Simulation summary

amorphous InGaZnO4 (a-InGaZnO4), O atom (bonded to 3 In and 1 Ga; 2.65 Å from the defect) at an O vacancy holding two H (charge +2; as one H on metal and a hydroxyl; the missing O was bonded to 2 In and 1 Zn; nearest metals In at 2.0 Å, In at 2.3 Å, Zn at 2.7 Å, Ga at 3.4 Å and Ga at 3.6 Å) / HSE06 on r²SCAN geometries (remark: such values missed their lab check; a learned potential made the glass; the structure isn't a minimum in HSE06) / quadrupole coupling C_Q of ¹⁷O: 2.12 MHz
non-crystalline In–Ga–Zn oxide with [In]:[Ga]:[Zn] = 5:1:3, O atom (bonded to 1 In, 1 Ga and 1 Zn; 3.12 Å from the defect) at interstitial H (charge -1; as a hydroxyl; nearest metals Zn at 2.3 Å, Zn at 2.6 Å, Zn at 2.6 Å, In at 2.7 Å and Ga at 3.0 Å) / LAK on r²SCAN geometries (remark: such values missed their lab check; a learned potential made the glass; it may ionize in a larger cell; metals trap two of the electrons, and in HSE06 such forms are almost never as stable as charge +1) / quadrupole coupling C_Q of ¹⁷O: 3.75 MHz
amorphous In-Ga-Zn oxide (In:Ga:Zn = 4:1:1), O atom (bonded to 2 In and 2 Zn; to 2 In and 1 Zn without the defect; 3.14 Å from the defect) at interstitial H (charge -1; as a hydroxyl; nearest metals In at 2.6 Å, In at 2.6 Å, Zn at 2.7 Å, In at 2.8 Å and In at 2.8 Å) / HSE06 on r²SCAN geometries (remark: such values missed their lab check; a learned potential made the glass; metals trap two of the electrons, and in HSE06 such forms are almost never as stable as charge +1) / quadrupole coupling C_Q of ¹⁷O: 3.28 MHz
amorphous indium gallium oxide with an atomic In:Ga ratio of 1:5, O atom (bonded to 1 In and 3 Ga; to 1 In and 2 Ga without the defect; 3.07 Å from the defect) at an O vacancy holding two H (charge +2; as one H on metal and a hydroxyl; the missing O was bonded to 3 Ga; nearest metals Ga at 2.0 Å, Ga at 2.2 Å, Ga at 2.6 Å, Ga at 3.2 Å and Ga at 3.4 Å) / LAK on r²SCAN geometries (remark: such values missed their lab check; a learned potential made the glass) / quadrupole coupling C_Q of ¹⁷O: 3.10 MHz
non-crystalline In–Ga–Zn oxide with [In]:[Ga]:[Zn] = 4:2:3, O atom (bonded to 3 In; 3.18 Å from the defect) at an O vacancy (charge 0; the missing O was bonded to 3 In and 1 Zn; nearest metals Zn at 1.8 Å, In at 2.1 Å, In at 2.6 Å, In at 2.7 Å and Ga at 3.1 Å) / r2SCAN meta-GGA (remark: such values missed their lab check; a learned potential made the glass) / quadrupole coupling C_Q of ¹⁷O: 5.22 MHz / field-gradient asymmetry η: 0.58
amorphous In-Ga oxide (In:Ga = 3:1), O atom (bonded to 2 In and 2 Ga; to 1 In and 2 Ga without the defect; 3.51 Å from the defect) at an O vacancy holding one H (charge +1; as H on metal; the missing O was bonded to 1 In and 2 Ga; nearest metals Ga at 1.8 Å, Ga at 2.2 Å, In at 2.3 Å, In at 3.2 Å and Ga at 3.2 Å) / HSE06 on r²SCAN geometries (remark: such values missed their lab check; a learned potential made the glass) / quadrupole coupling C_Q of ¹⁷O: -2.82 MHz